DFT results

Compound, Functional, Formation energy E_f with respect to the atom in crystalline silicon and a host of the same charge [eV], hop reaction energy (EFS − EIS) [eV], Hopping barrier [eV]
"B migration along Si²⁺-O-Si⁴⁺ at the Si(001)/SiO₂ interface in charge state +1 (model B, across site 21, Si-O-Si angle 150°)", HSE06, 1.54, 0.200, 1.66